aqueous cleavage of the Ge-Ge bond of Ge(GeH3)(OH)2-GeH3 (a cluster model of germanium) by HF with HCl, associative route in 1 M pre-associated etchant with 3 extra explicit solvent waters | ωB97M-V/SMD//B3LYP-D4 (remark: this method missed its lab check) | Gibbs free energy of the reactant complex relative to the separated reactants at 25 °C: 5.8 kJ/mol | ΔG(separated reactants → TS1) for Ge-F formation with 3 H transfers at 25 °C: 17.0 kJ/mol | free-energy difference at 25 °C (first intermediate, an adduct, minus separated reactants): -3.1 kJ/mol | Gibbs free energy of TS2 (Ge–Ge cleavage with 2 H transfers) relative to the separated reactants at 25 °C: 136.3 kJ/mol | second-intermediate free energy referenced to the free reactants (bond broken, entering group bonded to the centre, 25 °C): 122.6 kJ/mol | Gibbs free energy of TS3 (2 H transfers) relative to the separated reactants at 25 °C: 128.4 kJ/mol
aqueous cleavage of the Si-O bond of Si(OSi(OH)3)2F-OSi(OH)3 (a cluster model of SiO2) by water, 3 additional explicit water molecules, pure water, associative mechanism | r²SCAN-D4/SMD//B3LYP-D4 (remark: this method missed its lab check) | Gibbs free energy of the reactant complex relative to the separated reactants at 25 °C: -16.1 kJ/mol | free-energy difference at 25 °C (first intermediate, an adduct, minus separated reactants): 41.2 kJ/mol | ΔG of TS2 vs. separated reactants (H transfer, 25 °C): 43.8 kJ/mol | ΔG(IM2) relative to isolated reactants (adduct, T = 25 °C): 43.0 kJ/mol | ΔG(separated reactants → H-transfer TS3) at 25 °C: 44.7 kJ/mol | ΔG(INT3, adduct) vs. separated reactants at 25 °C: 44.9 kJ/mol
the aqueous oxidation of the Si-H bond of Si(OSiH3)(SiH3)2-H (a cluster model of silicon's native oxide) by HO2⁻, 3 further explicit waters, etchant at 1 mol/L, multistep oxidation | r²SCAN-D4/SMD//B3LYP-D4 (remark: this method missed its lab check) | Gibbs free energy of the reactant complex relative to the separated reactants at 25 °C: 21.4 kJ/mol | Gibbs energy of the addition intermediate at 25 °C measured from the isolated reactants: -1.6 kJ/mol | ΔG(isolated reactants → TS2) at 25 °C (H-O forms while Si-H and O-O break in TS2): 7.4 kJ/mol | G_rel of the product complex (25 °C, reference: infinitely separated reactants): -445.9 kJ/mol
Si-H bond breaking by aqueous OH⁻ etchant on silicon (SiH(SiH3)2-H cluster model), no further explicit waters, etchant at 1 mol/L, associative path | PBE0-D3(BJ)/SMD//B3LYP-D4 (remark: this method missed its lab check; with so few waters the separated reactants lie too high, so the etchant seems too reactive) | Gibbs free energy of the reactant complex relative to the separated reactants at 25 °C: 19.3 kJ/mol | Gibbs free energy of the first transition state (Si-O bond formation) relative to the separated reactants at 25 °C: 31.0 kJ/mol | Gibbs energy of the addition intermediate at 25 °C measured from the isolated reactants: -19.1 kJ/mol | Gibbs free energy of TS2 (Si–H bond cleavage with H transfer) relative to the separated reactants at 25 °C: 21.2 kJ/mol | G_rel of the product complex (25 °C, reference: infinitely separated reactants): -70.3 kJ/mol
reaction of H3O⁺(aq) with the GeS2 model cluster GeH2(OH)-SGeH3 that hydrolyzes the Ge–S bond, microsolvated by 3 additional H2O, c(etchant) = 1 mol/L, direct path without an adduct | ωB97M-V/C-PCM//B3LYP-D4 (remark: this method missed its lab check; probably too high, as the hydronium must stay beside the bond) | Gibbs free energy of the reactant complex relative to the separated reactants at 25 °C: 33.7 kJ/mol | relative Gibbs energy of the TS at 25 °C (Ge-O formation, Ge-S cleavage and 2 H transfers, separated reactants = 0): 103.0 kJ/mol | G_rel of the product complex (25 °C, reference: infinitely separated reactants): 62.1 kJ/mol
the aqueous cleavage of the Si-O bond of Si(CH3)2(OH)-OSiH3 (a cluster model of a low-k organosilicate) by water, 3 further explicit waters, in pure water, associative path | r²SCAN-D4/SMD//B3LYP-D4 (remark: this method missed its lab check) | Gibbs free energy of the reactant complex relative to the separated reactants at 25 °C: 13.0 kJ/mol | Gibbs energy of the addition intermediate at 25 °C measured from the isolated reactants: 114.7 kJ/mol | G_rel of the product complex (25 °C, reference: infinitely separated reactants): 22.4 kJ/mol
oxidation of Si(GeH3)2(OH)–GeH3 (SiGe model cluster) at the Si–Ge bond by CH3COOOH(aq), 3 additional explicit water molecules, 1 M etchant, stepwise oxidation | ωB97M-V/C-PCM//B3LYP-D4 (remark: this method missed its lab check) | Gibbs free energy of the reactant complex relative to the separated reactants at 25 °C: 25.9 kJ/mol | ΔG(separated reactants → TS1) for Si-O formation with 2 H transfers at 25 °C: 93.1 kJ/mol | Gibbs energy of the addition intermediate at 25 °C measured from the isolated reactants: 79.9 kJ/mol | ΔG(isolated reactants → TS2) at 25 °C (Ge-O forms while Si-Ge and O-O break in TS2): 92.1 kJ/mol | G_rel of the product complex (25 °C, reference: infinitely separated reactants): -430.7 kJ/mol
oxidation of the Si-Si bond in the silicon cluster model Si(OH)3-SiH3 by Br2 in aqueous solution, one-step oxidation, [etchant] = 1 M, 3 extra explicit H2O | LC-ωPBE-D3(BJ)/SMD//B3LYP-D4 (remark: this method missed its lab check; a structure keeps a stray imaginary mode) | Gibbs free energy of the reactant complex relative to the separated reactants at 25 °C: 24.7 kJ/mol
reaction in which aqueous acid, as H3O⁺, hydrolyzes the Ge–N bond of a Ge(OH)3-NH2 cluster mimicking an oxidized germanium nitride surface, 3 additional explicit H₂O, etchant at 1 mol L⁻¹, associative reaction path | LC-ωPBE-D3(BJ)/SMD//B3LYP-D4 (remark: this method missed its lab check) | Gibbs free energy of the reactant complex relative to the separated reactants at 25 °C: -6.9 kJ/mol | Gibbs free energy of the first transition state (Ge-O bond formation) relative to the separated reactants at 25 °C: 4.5 kJ/mol | free-energy difference at 25 °C (first intermediate, an adduct, minus separated reactants): -20.3 kJ/mol | ΔG(IM2) relative to isolated reactants (adduct, T = 25 °C): -0.8 kJ/mol | Gibbs free energy of TS3 (Ge-N bond cleavage) relative to the separated reactants at 25 °C: 26.8 kJ/mol | G_rel of the product complex (25 °C, reference: infinitely separated reactants): -43.9 kJ/mol
Ga–O bond rupture by aqueous H3PO4 attack on gallium silicate modeled as the [Ga(OH)3–OSi(OH)3]⁻ cluster, pathway with the entering group first bound to the metal, at 1 M etchant with 3 more explicit waters | PBE0-D3(BJ)/SMD//B3LYP-D4 (remark: this method missed its lab check; includes the metal's uptake of water; the metal may hold too few waters; forms with a further bridge, which can be much lower, were left out) | Gibbs free energy of the reactant complex relative to the separated reactants at 25 °C: -30.8 kJ/mol | Gibbs free energy of the first transition state (Ga-O bond formation) relative to the separated reactants at 25 °C: -3.4 kJ/mol | Gibbs free energy at 25 °C of intermediate Int1 (after the metal binds a new ligand other than water, before bond cleavage) referenced to the infinitely separated reactants: -47.3 kJ/mol | ΔG of TS2 vs. separated reactants (H transfer, 25 °C): -14.0 kJ/mol | Gibbs free energy of the second intermediate (bond intact, new non-water ligand on the metal) relative to the separated reactants at 25 °C: -16.2 kJ/mol | G_rel of the product complex (25 °C, reference: infinitely separated reactants): -36.6 kJ/mol
aqueous SiF3-CH(SiH3)2 + F⁻ reaction (Si-C cleavage, SiC or SiCO cluster model), 3 additional explicit H₂O, etchant at 1 mol L⁻¹, associative reaction path | r²SCAN-D4/SMD//B3LYP-D4 (remark: this method missed its lab check) | Gibbs free energy of the reactant complex relative to the separated reactants at 25 °C: 31.7 kJ/mol | Gibbs energy of the first transition state relative to the separated reactants (Si-F forms and Si-O forms, 25 °C): 78.0 kJ/mol | Gibbs energy of the addition intermediate at 25 °C measured from the isolated reactants: -2.8 kJ/mol | G_rel(TS2) at 25 °C (Si–C bond rupture and H transfer, separated reactants = 0): 85.3 kJ/mol | G_rel of the product complex (25 °C, reference: infinitely separated reactants): -100.6 kJ/mol
the aqueous cleavage of the Si-N bond of Si(OSiH3)2(NH2)-NHSiH3 (a cluster model of silicon oxynitride) by water, 3 further explicit waters, in pure water, associative path | LC-ωPBE-D3(BJ)/SMD//B3LYP-D4 (remark: this method missed its lab check) | Gibbs free energy of the reactant complex relative to the separated reactants at 25 °C: 17.3 kJ/mol | ΔG(separated reactants → TS1) for Si-O formation with 3 H transfers at 25 °C: 82.6 kJ/mol | free-energy difference at 25 °C (first intermediate, an adduct, minus separated reactants): -5.6 kJ/mol | TS2 free energy vs. free reactants (2 H transfers, 25 °C): 40.8 kJ/mol | ΔG(IM2) relative to isolated reactants (adduct, T = 25 °C): 11.4 kJ/mol | G_rel of the product complex (25 °C, reference: infinitely separated reactants): -30.6 kJ/mol
the aqueous cleavage of the Si-O bond of Si(CH3)3-OSi(OH)3 (a cluster model of a silylated oxide or low-k film) by H2SO4, 3 further explicit waters, etchant at 1 mol/L, its parts already together, direct path with no adduct | LC-ωPBE-D3(BJ)/SMD//B3LYP-D4 (remark: this method missed its lab check) | Gibbs free energy of the reactant complex relative to the separated reactants at 25 °C: 17.4 kJ/mol | ΔGTS vs. isolated reactants (Si–O formation + Si–O scission + 2 H transfers, T = 25 °C): 101.6 kJ/mol | G_rel of the product complex (25 °C, reference: infinitely separated reactants): 25.0 kJ/mol
reaction of H2O2 with Ti(OH)2F–OTi(OH)3 (model compound for TiO2) in water that cleaves the Ti–O linkage but not the reagent's O–O bond, pathway with the entering group first bound to the metal, at 1 M etchant with 3 more explicit waters | ωB97M-V/C-PCM//B3LYP-D4 (remark: this method missed its lab check; includes the metal's uptake of water; the metal may hold too few waters; forms with a further bridge, which can be much lower, were left out) | Gibbs free energy of the reactant complex relative to the separated reactants at 25 °C: 11.8 kJ/mol | Gibbs free energy of the first transition state (Ti-O bond formation) relative to the separated reactants at 25 °C: 8.0 kJ/mol | Gibbs free energy at 25 °C of intermediate Int1 (after the metal binds a new ligand other than water, before bond cleavage) referenced to the infinitely separated reactants: -2.8 kJ/mol | ΔG of TS2 vs. separated reactants (H transfer, 25 °C): 10.5 kJ/mol | Gibbs free energy of the second intermediate (bond intact, new non-water ligand on the metal) relative to the separated reactants at 25 °C: -4.1 kJ/mol | Gibbs free energy at 25 °C of the 3rd intermediate (bond uncleaved, newly coordinated non-aqua ligand on the metal) minus that of the isolated reactants: -56.4 kJ/mol
aqueous cleavage of the Si-C bond of Si(OH)3-CH2Cl (a cluster model of a low-k film, as made or after a plasma) by OH⁻, 3 additional explicit H₂O, etchant at 1 mol L⁻¹, associative reaction path | r²SCAN-D4/SMD//B3LYP-D4 (remark: this method missed its lab check) | Gibbs free energy of the reactant complex relative to the separated reactants at 25 °C: -19.6 kJ/mol | Gibbs free energy of the first transition state (Si-O bond formation and H transfer) relative to the separated reactants at 25 °C: 35.2 kJ/mol | Gibbs energy of the addition intermediate at 25 °C measured from the isolated reactants: 12.0 kJ/mol | G_rel(TS2) at 25 °C (Si–C bond rupture and H transfer, separated reactants = 0): 78.2 kJ/mol | G_rel of the product complex (25 °C, reference: infinitely separated reactants): -113.4 kJ/mol
aqueous cleavage of the Si-O bond of Si(OH)2-O in the ring Si(OH)2O(Si(OH)2O) (a cluster model of strained SiO2) by water (helped by H3PO4), 3 additional explicit H₂O, etchant at 1 mol L⁻¹, associative reaction path | ωB97M-V/SMD//B3LYP-D4 (remark: this method missed its lab check) | Gibbs free energy of the reactant complex relative to the separated reactants at 25 °C: 25.3 kJ/mol | Gibbs free energy of the first transition state (Si-O bond formation) relative to the separated reactants at 25 °C: 32.9 kJ/mol | free-energy difference at 25 °C (first intermediate, an adduct, minus separated reactants): 9.7 kJ/mol | ΔG(IM2) relative to isolated reactants (adduct, T = 25 °C): 27.6 kJ/mol | G_rel of the product complex (25 °C, reference: infinitely separated reactants): -72.5 kJ/mol